[SevenNet-l3i5 (machine-learned potential)] ordered Si0.25Ge0.75O2 (space group C2, no. 5), neutral Ge self-interstitial, 24 atoms per supercell, pure elements as reference: formation energy = 1.2 eV
[DFT-PBE] 3C-SiC (space group F-43m, no. 216), neutral vacant C site, in the carbon-rich limit, using a cell of 54 atoms (remark: doubtful: it includes the strain energy of another functional's geometry): formation energy = 4.4 eV
[PET-MAD-S 1.6 (machine-learned potential)] ordered Sn0.2Ge0.8Se0.2Te0.8 (space group Cm, no. 8), neutral vacant Te site (site 2 of 4), 30 atoms per supercell, pure elements as reference (remark: doubtful: it includes the strain energy of another functional's geometry): formation energy = 2.8 eV
[DFT-PBE] Ga2AlN3 (space group I-4m2, no. 119), neutral antisite Ga on the Al sublattice, 30 atoms per supercell, pure elements as reference (remark: doubtful: it includes the strain energy of another functional's geometry): formation energy = 2.0 eV
[PET-OMat-S (machine-learned potential)] ordered Mg0.375Zn0.625S (space group Pm, no. 6), neutral vacant Zn site (site 5 of 5), 32 atoms per supercell, pure elements as reference: formation energy = 4.0 eV
[PET-MAD-S 1.6 (machine-learned potential)] VTiSi2 (space group Pmmm, no. 47), neutral vacant Ti site, 32 atoms per supercell, pure elements as reference: formation energy = 2.2 eV
[DFT (LDA)] AlSb (space group F-43m), neutral Sb vacancy, 32-atom cell, Sb-rich: formation energy = 3.9 eV
[DFT-PBE] ordered Ga0.5Al0.5As0.5Sb0.5 (space group R3m, no. 160), neutral antisite As on the Ga sublattice, 28 atoms per supercell, pure elements as reference (remark: doubtful: it includes the strain energy of another functional's geometry): formation energy = 1.5 eV
[DFT-PBEsol] Au2Ag (space group P-3m1, no. 164), neutral O interstitial, in the silver-rich limit, using a cell of 27 atoms: formation energy = 1.5 eV
[rVV10] ordered Sn0.25Ge0.75S0.5Se0.5 (space group Pm, no. 6), neutral vacant Sn site, 32 atoms per supercell, pure elements as reference: formation energy = 2.1 eV
[SevenNet-0 (machine-learned potential)] wurtzite CdS (space group P63mc, no. 186), neutral S self-interstitial, biaxially strained by -1.6% in the (0001) plane, supercell of 36 atoms, cadmium-rich: formation energy = 2.6 eV
[r2SCAN+D3(BJ)] Cd3SSe2 (space group Cm, no. 8), neutral vacant Se site (site 3 of 4), 36 atoms per supercell, pure elements as reference (remark: doubtful: it includes the strain energy of another functional's geometry): formation energy = 3.0 eV
[PET-MAD-S 1.6 (machine-learned potential)] ordered Si0.125Ge0.875 (space group Cm, no. 8), neutral vacant Si site, in the silicon-rich limit, using a cell of 32 atoms: formation energy = 2.5 eV
[BLYP] TaWMoSi6 (space group Fmm2, no. 42), neutral vacant Si site (next to 1 Mo, 5 Si, 3 Ta and 1 W), 27 atoms per supercell, pure elements as reference (remark: doubtful: it includes the strain energy of another functional's geometry): formation energy = 1.4 eV
[MACE-MPA-0 (machine-learned potential)] ordered Ga1.5Al0.5O3 (space group R3, no. 146), neutral antisite Ga on the Al sublattice, 40 atoms per supercell, pure elements as reference: formation energy = 3.0 eV
[DFT-r2SCAN] BaS2 (space group C2/c, no. 15), neutral vacant S site, in the sulfur-rich limit, using a cell of 24 atoms: formation energy = 1.0 eV